non-crystalline In–Ga–Zn oxide with [In]:[Ga]:[Zn] = 1:2:1, In atom (with a share of the trapped electrons; neighbours O at 2.12, 2.15, 2.18 and 2.44 Å; nearest metal In at 2.84 Å; 4.49 Å from the defect) at interstitial H (charge -1; as a hydroxyl; nearest metals Ga at 2.3 Å, Ga at 2.3 Å, Zn at 2.8 Å, Zn at 3.0 Å and In at 3.0 Å) by DFT (r2SCAN) (remark: not checked against measurements; a learned potential made the glass; metals trap two of the electrons, and in HSE06 such forms are almost never as stable as charge +1; includes a lasting rearrangement of the glass; without the cell's charged background, about 0.2 eV higher per unit of positive charge; with the core hole its sign may differ) → initial-state In 1s binding-energy shift (relative to its element's mean in the defect-free film) 0.15 eV, initial-state In 1s binding-energy shift (relative to the same atom without the defect) 0.39 eV
amorphous In-Ga-Zn oxide (In:Ga:Zn = 10:1:1), In atom (bonded to 6 O; 3.78 Å from the defect) at interstitial H (charge -1; as a hydroxyl; nearest metals In at 2.7 Å, In at 2.8 Å, In at 2.8 Å, In at 3.0 Å and In at 3.0 Å) by DFT (r2SCAN) (remark: not checked against measurements; a learned potential made the glass; metals trap two of the electrons, and in HSE06 such forms are almost never as stable as charge +1; includes a lasting rearrangement of the glass; without the cell's charged background, about 0.2 eV higher per unit of positive charge; with the core hole its sign may differ) → initial-state In 1s binding-energy shift (relative to its element's mean in the defect-free film) -0.49 eV, initial-state In 1s binding-energy shift (relative to the same atom without the defect) 0.09 eV
amorphous InGaO_x (In/Ga = 2/1), In atom (bonded to 6 O; 3.88 Å from the defect) at interstitial H (charge -1; as a hydroxyl; nearest metals Ga at 2.3 Å, In at 2.4 Å, In at 2.5 Å, In at 2.7 Å and In at 2.8 Å) by DFT (r2SCAN) (remark: not checked against measurements; a learned potential made the glass; it may ionize in a larger cell; metals trap two of the electrons, and in HSE06 such forms are almost never as stable as charge +1; without the cell's charged background, about 0.2 eV higher per unit of positive charge; with the core hole its sign may differ) → initial-state In 1s binding-energy shift (relative to its element's mean in the defect-free film) -0.29 eV, initial-state In 1s binding-energy shift (relative to the same atom without the defect) 0.22 eV
amorphous In-Ga-Zn oxide (In:Ga:Zn = 3:1:1), In atom (bonded to 6 O; 3.75 Å from the defect) at an O vacancy holding two H (charge 0; as two H on metals; the missing O was bonded to 2 In and 1 Ga; nearest metals In at 1.8 Å, Ga at 2.0 Å, In at 2.9 Å, Zn at 3.1 Å and In at 3.3 Å) by DFT (r2SCAN) (remark: not checked against measurements; a learned potential made the glass; includes a lasting rearrangement of the glass; with the core hole its sign may differ) → initial-state In 1s binding-energy shift (relative to its element's mean in the defect-free film) 0.55 eV, initial-state In 1s binding-energy shift (relative to the same atom without the defect) 0.10 eV
amorphous InZnO_x (In/Zn = 1/3), In atom (bonded to 6 O; 2.30 Å from the defect) at an O vacancy (charge +2; the missing O was bonded to 1 In and 3 Zn; nearest metals Zn at 2.3 Å, In at 2.3 Å, Zn at 2.6 Å, Zn at 2.7 Å and Zn at 2.7 Å) by DFT (r2SCAN) (remark: not checked against measurements; a learned potential made the glass; without the cell's charged background, about 0.2 eV higher per unit of positive charge; with the core hole its sign may differ) → initial-state In 1s binding-energy shift (relative to its element's mean in the defect-free film) 0.37 eV, initial-state In 1s binding-energy shift (relative to the same atom without the defect) 0.04 eV
amorphous In-Zn oxide (In:Zn = 1:1), In atom (bonded to 6 O; 2.72 Å from the defect) at interstitial H (charge -1; as a hydroxyl; nearest metals In at 2.6 Å, In at 2.7 Å, In at 3.2 Å, In at 3.2 Å and In at 3.4 Å) by DFT (r2SCAN) (remark: not checked against measurements; a learned potential made the glass; it may ionize in a larger cell; metals trap two of the electrons, and in HSE06 such forms are almost never as stable as charge +1; without the cell's charged background, about 0.2 eV higher per unit of positive charge; with the core hole its sign may differ) → initial-state In 1s binding-energy shift (relative to its element's mean in the defect-free film) -0.24 eV, initial-state In 1s binding-energy shift (relative to the same atom without the defect) -0.17 eV
a-InGaZnO4 at a low density of 4.75 g/cm³, In atom (bonded to 5 O and 1 H; to 6 O without the defect; 1.93 Å from the defect) at an O vacancy holding two H (charge 0; as two H on metals; the missing O was bonded to 1 In and 3 Zn; nearest metals Zn at 1.8 Å, In at 1.9 Å, Zn at 2.0 Å, Zn at 3.2 Å and Zn at 3.2 Å) by DFT (r2SCAN) (remark: not checked against measurements; a learned potential made the glass; includes a lasting rearrangement of the glass; with the core hole its sign may differ) → initial-state In 1s binding-energy shift (relative to its element's mean in the defect-free film) 0.55 eV, initial-state In 1s binding-energy shift (relative to the same atom without the defect) 0.27 eV
non-crystalline In–Ga–Zn oxide with [In]:[Ga]:[Zn] = 2:1:3, In atom (neighbours O at 2.08, 2.25, 2.26, 2.27 and 2.29 Å; H at 1.97 Å; nearest metal Zn at 2.91 Å; 1.97 Å from the defect) at an O vacancy holding one H (charge -1; as H on metal; the missing O was bonded to 3 In and 1 Zn; nearest metals In at 2.0 Å, In at 2.1 Å, Zn at 2.4 Å, Zn at 3.2 Å and Zn at 3.2 Å) by DFT (r2SCAN) (remark: not checked against measurements; a learned potential made the glass; it may ionize in a larger cell; metals trap two of the electrons, and in HSE06 such forms are almost never as stable as charge +1; includes a lasting rearrangement of the glass; without the cell's charged background, about 0.2 eV higher per unit of positive charge; with the core hole its sign may differ) → initial-state In 1s binding-energy shift (relative to its element's mean in the defect-free film) 0.23 eV, initial-state In 1s binding-energy shift (relative to the same atom without the defect) 0.10 eV
amorphous In-Ga-Zn oxide (In:Ga:Zn = 2:3:1), In atom (with a share of the trapped electrons; neighbours O at 2.16, 2.16, 2.26 and 2.54 Å; nearest metal Ga at 2.67 Å; 1.78 Å from the defect) at an O vacancy holding one H (charge -1; as H on metal; the missing O was bonded to 1 In and 2 Ga; nearest metals In at 1.8 Å, Ga at 1.8 Å, Ga at 2.4 Å, Zn at 2.8 Å and In at 2.9 Å) by DFT (r2SCAN) (remark: not checked against measurements; a learned potential made the glass; metals trap two of the electrons, and in HSE06 such forms are almost never as stable as charge +1; without the cell's charged background, about 0.2 eV higher per unit of positive charge; with the core hole its sign may differ) → initial-state In 1s binding-energy shift (relative to its element's mean in the defect-free film) 0.57 eV, initial-state In 1s binding-energy shift (relative to the same atom without the defect) 0.26 eV